DFT results

According to MACE-MPA-0 (machine-learned potential), Li₄CaSe₂I₂ (space group P4/mmm, tetragonal) has an atomic volume of 27.5 Å3/atom.

According to r²SCAN, Cr3Si-type triniobium aluminide (ε_biax = +0.5% in the (110) plane) (remark: doubtful) has an energy relative to the unstrained structure of -1.838 meV atom⁻¹.

According to r²SCAN, Li2TaNbO6 (space group R3) (remark: without LO-TO splitting) has a highest-frequency Γ mode without LO–TO splitting of 903 1/cm.

At the SevenNet-0 (machine-learned potential) level, CdMnS₂ (space group R3m, rhombohedral) (remark: not the ground state) shows a ΔE_f of -0.59 eV atom⁻¹.